Simulation summary

(101)-oriented RaNiSi surface [Pnma, No. 62], NM calculation | r2SCAN meta-GGA | WF 1.94 eV
DyCoSi3 [I4mm], (100) surface, no spin | r2SCAN meta-GGA | WF 4.20 eV
MgHg [Pm-3m], (211) surface | DFT (PBE) | WF 3.84 eV
(11-20)-oriented lanthanum monosulphide surface [P6₃/mmc, No. 194] | r2SCAN meta-GGA | WF 2.13 eV [experiment: LaS (phase not stated): work function = 4.15 eV (1700 K, thermionic emission)]
BaPdTl [C2/m], (10-1) surface | r2SCAN meta-GGA | WF 2.27 eV
(100)-oriented iron ditelluride surface [Pa-3, No. 205], terminated at a different atomic plane | r²SCAN+rVV10 | WF 4.92 eV
(010)-oriented nickel disilicide surface [Pnnm, No. 58], NM calculation | r2SCAN meta-GGA | WF 4.53 eV [experiment: NiSi2 (Fm-3m): work function = 5.03 eV]
(11-21)-oriented HfTi₂ surface [P6/mmm, No. 191] | r2SCAN meta-GGA | WF 3.45 eV
(0001)-oriented CaNi₂Al₄Si₃ surface [P-3m1, No. 164], NM calculation | r2SCAN meta-GGA | WF 2.08 eV
(101)-oriented Pt₂CuGa surface [P4/mmm, No. 123] | r2SCAN meta-GGA | WF 4.97 eV
(101)-oriented ε-zirconium(II) hydride surface [I4/mmm, No. 139] | r²SCAN+rVV10 | WF 3.79 eV
(001)-oriented SrZr₂TeS₃ surface [I4/mmm, No. 139] | r²SCAN+rVV10 | WF 4.55 eV
(103)-oriented ThFe₂Si₂ surface [I4/mmm, No. 139], NM calculation | r2SCAN meta-GGA | WF 3.89 eV
Au3In [Pmmn], (100) surface | r²SCAN+rVV10 | WF 4.89 eV
(103)-oriented La₂BiO₂ surface [I4/mmm, No. 139] | r2SCAN meta-GGA | WF 2.81 eV
(0001)-oriented Hg₂Zr₅N₄ surface [R-3m, No. 166] | r2SCAN meta-GGA | WF 4.35 eV
(001)-oriented Ag₃Te₂ surface [P4/nmm, No. 129] | r2SCAN meta-GGA | WF 5.34 eV
(110)-oriented La₂IrAg surface [Fm-3m, No. 225] | DFT (PBE) | WF 2.84 eV
(013)-oriented Dy₂NiSi₂ surface [Immm, No. 71] | r2SCAN meta-GGA | WF 3.81 eV
(103)-oriented CsPd₂P₂ surface [I4/mmm, No. 139] | r²SCAN+rVV10 | WF 3.89 eV
(10-12)-oriented AcPdGe surface [P6₃/mmc, No. 194] | r2SCAN meta-GGA | WF 3.56 eV
(110)-oriented CaScAg₂ surface [Fm-3m, No. 225] | DFT (PBE) | WF 3.11 eV
(110)-oriented platinous oxide surface [P4₂/mmc, No. 131] | r²SCAN+rVV10 | WF 6.23 eV
(210)-oriented LaRu surface [Pm-3m, No. 221] | DFT (PBE) | WF 2.50 eV